1. amorphous InGaO_x (In/Ga = 2/1), O atom (bonded to 2 In and 2 Ga; 3.43 Å from the defect) at interstitial H (charge +1; as a hydroxyl; nearest metals Ga at 2.6 Å, In at 2.7 Å, In at 2.8 Å, In at 2.8 Å and Ga at 3.1 Å): r2SCAN (remark: such values missed their lab check; a learned potential made the glass; the sign means little, as η is near 1) C_Q(¹⁷O) 1.57 MHz, η (EFG) 0.94
2. amorphous InZnO_x (In/Zn = 5/1), O atom (neighbours Zn at 1.88 Å (which has 4 O), In at 2.02 Å (5 O), In at 2.08 Å (6 O); 3.49 Å from the defect) at an O vacancy (charge +2; the missing O was bonded to 4 In; nearest metals In at 2.3 Å, In at 2.7 Å, In at 2.7 Å, In at 2.9 Å and In at 3.5 Å): HSE06 on r2SCAN geometries (remark: such values missed their lab check; a learned potential made the glass; includes a lasting rearrangement of the glass) C_Q(¹⁷O) 6.28 MHz, η (EFG) 0.14
3. amorphous InZnO_x (In/Zn = 1/3), O atom (bonded to 2 In and 2 Zn; to 3 In and 1 Zn without the defect; 3.77 Å from the defect) at interstitial H (charge -1; as a hydroxyl; nearest metals Zn at 2.3 Å, Zn at 2.4 Å, Zn at 2.4 Å, In at 2.7 Å and Zn at 2.8 Å): r2SCAN (remark: such values missed their lab check; a learned potential made the glass; it may ionize in a larger cell; metals trap two of the electrons, and in HSE06 such forms are almost never as stable as charge +1; includes a lasting rearrangement of the glass) C_Q(¹⁷O) -3.31 MHz, η (EFG) 0.41
4. amorphous GaZnO_x (Ga/Zn = 1/5), O atom (bonded to 5 Zn; to 4 Zn without the defect; 3.56 Å from the defect) at an O vacancy (charge +2; the missing O was bonded to 4 Zn; nearest metals Zn at 2.3 Å, Zn at 2.4 Å, Zn at 2.6 Å, Zn at 3.3 Å and Zn at 3.4 Å): LAK on r2SCAN geometries (remark: such values missed their lab check; a learned potential made the glass) C_Q(¹⁷O) 2.30 MHz
5. amorphous Ga-Zn oxide (Ga:Zn = 1:2), O atom (bonded to 2 Ga and 1 Zn; 3.08 Å from the defect) at an O vacancy holding one H (charge -1; as H on metal; the missing O was bonded to 1 Ga and 2 Zn; nearest metals Zn at 1.5 Å, Ga at 1.6 Å, Zn at 1.9 Å, Ga at 3.2 Å and Zn at 3.2 Å): HSE06 on r2SCAN geometries (remark: such values missed their lab check; a learned potential made the glass; metals trap two of the electrons, and in HSE06 such forms are almost never as stable as charge +1) C_Q(¹⁷O) 4.76 MHz
6. amorphous InGaZnO_x (In/Ga/Zn molar ratio 1/2/1), O atom (bonded to 1 In and 2 Ga; 3.47 Å from the defect) at an O vacancy holding two H (charge 0; as two H on metals; the missing O was bonded to 1 In, 1 Ga and 1 Zn; nearest metals Zn at 1.8 Å, Ga at 2.1 Å, In at 2.6 Å, Ga at 3.1 Å and Ga at 3.2 Å): LAK on r2SCAN geometries (remark: such values missed their lab check; a learned potential made the glass) C_Q(¹⁷O) 4.52 MHz
7. amorphous InGaZnO_x (In/Ga/Zn molar ratio 2/3/1), O atom (bonded to 2 Ga and 1 Zn; to 2 Ga without the defect; 3.86 Å from the defect) at interstitial H (charge -1; as a hydroxyl; nearest metals Zn at 2.3 Å, Zn at 2.4 Å, Ga at 2.5 Å, Ga at 2.6 Å and Zn at 2.7 Å): r2SCAN (remark: such values missed their lab check; a learned potential made the glass; metals trap two of the electrons, and in HSE06 such forms are almost never as stable as charge +1) C_Q(¹⁷O) 5.04 MHz, η (EFG) 0.68
8. amorphous InGaZnO_x (In/Ga/Zn molar ratio 1/1/4), O atom (bonded to 1 In, 1 Ga and 2 Zn at 1.87 to 2.16 Å), pristine structure from quench run 5: r2SCAN (remark: such values missed their lab check; a learned potential made the glass) C_Q(¹⁷O) -2.41 MHz, η (EFG) 0.72
9. amorphous InGaZnO_x (In/Ga/Zn molar ratio 1/4/1), O atom (bonded to 2 Ga and 1 Zn at 1.87 to 2.04 Å), pristine structure from quench run 5: r2SCAN (remark: such values missed their lab check; a learned potential made the glass) C_Q(¹⁷O) -3.40 MHz, η (EFG) 0.48
10. amorphous Ga-Zn oxide (Ga:Zn = 5:1), O atom (bonded to 2 Ga and 1 Zn; 3.70 Å from the defect) at interstitial H (charge -1; as a hydroxyl; nearest metals Ga at 2.4 Å, Zn at 2.5 Å, Zn at 2.5 Å, Ga at 2.6 Å and Ga at 2.7 Å): r2SCAN (remark: such values missed their lab check; a learned potential made the glass; metals trap two of the electrons; includes a lasting rearrangement of the glass) C_Q(¹⁷O) 5.10 MHz, η (EFG) 0.51
11. a-InGaZnO$_{4}$, O atom (bonded to 1 In and 2 Ga; 2.81 Å from the defect) at an O vacancy with one H 2.6 Å away (charge -1; as H on metal; the missing O was bonded to 1 In, 1 Ga and 1 Zn; the metals nearest to the vacant site are In at 1.5 Å, Ga at 1.6 Å, Ga at 2.6 Å, Ga at 3.5 Å and Ga at 3.6 Å): HSE06 on r2SCAN geometries (remark: such values missed their lab check; a learned potential made the glass; the structure isn't a minimum in HSE06; metals trap two of the electrons, and in HSE06 such forms are almost never as stable as charge +1) C_Q(¹⁷O) 3.49 MHz
12. amorphous InGaZnO_x (In/Ga/Zn molar ratio 2/1/3), O atom (bonded to 1 In, 1 Ga and 1 Zn; 3.95 Å from the defect) at interstitial H (charge -1; as a hydroxyl; nearest metals Zn at 2.5 Å, Ga at 2.7 Å, Zn at 2.7 Å, In at 2.9 Å and In at 2.9 Å): r2SCAN (remark: such values missed their lab check; a learned potential made the glass; it may ionize in a larger cell; metals trap two of the electrons, and in HSE06 such forms are almost never as stable as charge +1; includes a lasting rearrangement of the glass) C_Q(¹⁷O) 4.12 MHz, η (EFG) 0.23
13. amorphous InGaZnO_x (In/Ga/Zn molar ratio 3/2/1), O atom (bonded to 2 In, 1 Ga and 1 Zn at 1.86 to 2.40 Å), pristine structure from quench run 4: HSE06 on r2SCAN geometries (remark: such values missed their lab check; a learned potential made the glass) C_Q(¹⁷O) 3.72 MHz
14. amorphous GaZnO_x (Ga/Zn = 2/1), O atom (bonded to 3 Ga at 1.85 to 1.90 Å), pristine structure from quench run 6: HSE06 on r2SCAN geometries (remark: such values missed their lab check; a learned potential made the glass) C_Q(¹⁷O) 5.89 MHz
15. amorphous In-Ga oxide (In:Ga = 3:1), O atom (bonded to 2 In and 1 Ga; 3.29 Å from the defect) at an O vacancy (charge 0; the missing O was bonded to 2 In and 1 Ga; nearest metals In at 1.9 Å, In at 2.1 Å, Ga at 2.1 Å, In at 3.4 Å and In at 3.5 Å): HSE06 on r2SCAN geometries (remark: such values missed their lab check; a learned potential made the glass; it may ionize in a larger cell) C_Q(¹⁷O) 4.18 MHz
16. amorphous InZnO_x (In/Zn = 1/5), O atom (bonded to 5 Zn at 1.97 to 2.46 Å), pristine structure from quench run 4: HSE06 on r2SCAN geometries (remark: such values missed their lab check; a learned potential made the glass) C_Q(¹⁷O) 1.84 MHz